Calculated properties

## SSe3VW (P3m1)
RPA@PBEsol results
remark: doubtful: it includes the strain energy of another functional's geometry
formation energy: -0.6 eV/atom

## Cu5MgS5Se (P3m1), -0.75% equibiaxial strain in (0001)
HSE06 results
electronic density of states near the Fermi level (within about 0.4 eV): 0.502 states/eV per atom

## Sc4IrCu3 (I4/mmm), I4/mmm order with 42% unlike pairs
HISS results
calculated VBM–CBM gap: 0.0 eV

## Hf2NSc (P6_3/mmc)
GGA-PBEsol results
crystallographic density Dx: 10.06 g/cm3
mean NN distance: 2.476 Å
length of lattice vector a: 3.194 Å
cell parameter along the c axis: 15.54 Å
average distance from the Hf site to its 3 nearest neighbors: 2.236 Å

## AgCl6KRu (P312)
MACE-MPA-0 (machine-learned potential) results
isotropic shear modulus μ (Hill approximation): 3.78 GPa
Young's modulus (Voigt–Reuss–Hill average): 10.23 GPa
single-crystal elastic constant C11: 23.92 GPa
single-crystal elastic constant C12: 14.72 GPa
single-crystal elastic constant C13: 7.02 GPa
single-crystal elastic constant C33: 11.55 GPa

## FeI3 (R-3)
vdW-DF-cx results
formation energy: -0.6 eV/atom

## Co2InAg3Ru4 (Amm2)
HSE06 results
electronic density of states near the Fermi level (within about 0.2 eV): 0.404 states/eV per atom
spin polarization near the Fermi level: -17.57 %
largest atomic spin magnetic moment: 2.300 Bohr magnetons

## Ni3Pt2 (Immm)
r²SCAN results
electronic density of states near the Fermi level (within about 0.2 eV): 1.056 states/eV per atom
spin polarization near the Fermi level: -67.13 %
largest atomic spin magnetic moment: 0.839 Bohr magnetons

## Na2NiO4Pd (P2/m), parallel spins
GGA-PBEsol results
length of lattice vector a: 5.330 Å
lattice parameter b: 3.057 Å
cell parameter along the c axis: 5.476 Å
crystallographic density Dx: 5.417 g/cm3
mean NN distance: 2.115 Å

## F6LiNRb2 (Fm-3m)
LDA results
average volume per atom: 12 Å^3/atom

## Cu3Pt (P4/nmm), -1.2% equibiaxial strain in (001)
r²SCAN results
calculated VBM–CBM gap: 0.0 eV
expt.: unstrained Cu3Pt (disordered fcc (A1), Fm-3m): band gap 0 eV (metallic, no gap)

## Pd8Sn3 (C2/m), +1.5% strain applied along the [100] axis
r2SCAN+D3(BJ)-ATM results
energy difference ΔE with respect to the unstrained lattice: 0.674 meV/atom
longitudinal stress in uniaxial tension (+) or compression (−): 1.036 GPa

## C12H12S4 (P21/c), at 2 GPa
TASK results
hole eff. mass (directional harmonic avg.): 0.721 m0

## Cs2LiCrH6 (P-3m1), spins alternating (10-11) planes
vdW-DF2 results
remark: doubtful: it includes the strain energy of another functional's geometry
energy difference ΔE relative to the ferromagnetically initialised solution: 0.64 meV per Cr atom

## Mn2NbW (Fm-3m)
HISS results
electronic density of states near the Fermi level (within about 0.2 eV): 0.339 states/eV per atom
mean Fermi speed: 5.767 10⁵ m/s

## ScFeSb (P63mc), spins alternating (11-20) planes
GGA-PBEsol results
crystallographic density Dx: 6.935 g/cm3
mean NN distance: 2.620 Å